Computed values

| crystal | space group | case | theory | remark | result | expt. |
|---|---|---|---|---|---|---|
| CuNiP2O7 | C2 | 300 K | r2SCAN+U | - | percent of heat-carrying phonon scattering due to four-phonon processes 31 | - |
| BaS4O13 | C2/c | holes | r2SCAN + spin-orbit coupling | The holes are so heavy that they may hop rather than move in bands, which the calculation assumes | maximum S²σ/τ at 300 K 4.9 ×10¹⁰ W/(m K² s); maximum S²σ/τ at 600 K 4.5 ×10¹⁰ W/(m K² s); maximum S²σ/τ at 900 K 3.7 ×10¹⁰ W/(m K² s) | - |
| Ca5Mo2N7 | P-1 | free carriers (electrons) | HSE06 + spin-orbit coupling | - | maximum S²σ/τ at 600 K 17 ×10¹⁰ W/(m K² s); maximum S²σ/τ at 900 K 21 ×10¹⁰ W/(m K² s) | - |
| marcasite-type ruthenium ditelluride | Pnnm | - | GW (G0W0@r2SCAN) | - | calculated electronic band gap 0.82 eV | RuTe2 (phase not stated): band gap = 0.25 eV (thermal gap) |
| CuGa2AsS2 | I-4m2 | interstitial H | hybrid DFT (HSE06) | further charges may be stable | transition level (+/-) above Ev 1.06 eV; transition level (+/-) below Ec 0.10 eV | - |
| Cs2Y7CBr18 | R-3 | - | hybrid DFT (HSE06) | - | calculated electronic band gap 0.35 eV | - |
| HgInF | P4/nmm | - | DFT (r2SCAN) | - | main component Vzz of the EFG tensor at Hg 4.47 ×10²¹ V/m²; EFG asymmetry (Hg) 0.00; Hg quadrupolar coupling magnitude 41.8 MHz; frequency of the uppermost Hg NQR line 20.9 MHz | - |
| MnPdAu2 | P4/mmm | - | r2SCAN + spin-orbit coupling | - | μ_orb of Mn (spins ∥ c) 0.008 μ_B; μ_orb of Pd (spins ∥ c) 0.007 μ_B; Mn orbital moment for magnetization along the a axis 0.005 μ_B | - |
| CeRh2Si | Cmcm | - | DFT (r2SCAN) | - | lowest plasmon excitation energy 14.43 eV; spectral extent of optical hyperbolicity 0.00 eV | - |
| barium selenate | P21/c | 300 K | DFT (r2SCAN) | - | lattice heat conductivity 1.5 W/m-K; lattice thermal conductivity without isotope scattering 1.5 W/m-K; lattice thermal conductivity of a polycrystal with 100 nm grains 1.3 W/m-K; phononic thermal diffusivity 0.78 mm²/s; heat-capacity-weighted phonon–phonon linewidth in per cent of frequency 2.8 | - |
| amorphous Sc0.7Si0.3O1.65 on InGaAs2 | - | - | DFT (r2SCAN) | a learned potential made the glass; this method failed its lab check | mass density of the insulator 3.206 g/cm³; optical dielectric constant of the insulator 3.405 | - |
| RbNaBiF6 | P-31c | - | DFT (r2SCAN) | - | E_hull 72 meV per atom; cohesive energy of the solid 3.63 eV/atom; calculated density 3.96 g/cm³; SOC-corrected formation energy -2.526 eV/atom | - |